- TaRu (space group P4/mmm): GGA-PBE DOS near EF (about ±0.2 eV) 0.990 states/eV per atom, mean magnitude of the group velocity on the Fermi surface 4.960 10⁵ m/s
- Mg2PdZn (space group P4/mmm), uniaxial [110] strain of -3%: GGA-PBEsol cell parameter a 3.142 Å, unit-cell edge length c 6.566 Å, ρ 5.647 g/cm^3, average nearest-neighbor distance ⟨dNN⟩ 2.720 Å, shortest Zn–neighbor distance in the first coordination shell 2.801 Å, distance from Zn to its farthest first-shell neighbor 3.283 Å